DFT results

methylated amorphous SiO<sub>2</sub> with 2.8 Si-CH<sub>3</sub>/nm² and 1.4 OH/nm² (model of SiOCH), PH3 adsorbed, A = 1.45 nm², P = 10 Pa | transition-state theory on rev-vdW-DF2//r2SCAN+rVV10 (remark: not checked against measurements; one patch of a glass that a learned potential made; the slab may have a lower form) | log10 of the fractional coverage of physisorbed or chemisorbed intact molecules in equilibrium with the gas at 250 °C, not counting reactions: -7.0
bare W(110), tetrakis(dimethylamido)hafnium adsorbed on a full inhibitor layer of trimethylamine (bound by NMe3 → C3H8N* + ½ H2; 3.4 per nm²), 1.48 nm² cell, gas at 10 Pa | transition-state theory on r2SCAN+rVV10 (remark: not checked against measurements; with estimated vibrations) | log10 of the fractional coverage of physisorbed or chemisorbed intact molecules in equilibrium with the gas at 250 °C, not counting reactions: -8.8
OH- and NH-terminated β-Si<sub>3</sub>N<sub>4</sub>(0001) (6.0 OH/nm², 6.0 NH/nm²), acetic acid adsorbed, A = 1.50 nm², P = 10 Pa | transition-state theory on optB88-vdW//r2SCAN+rVV10 (remark: not checked against measurements; the slab has a lower form) | log10 of the fractional coverage of physisorbed or chemisorbed intact molecules in equilibrium with the gas at 250 °C, not counting reactions: -5.2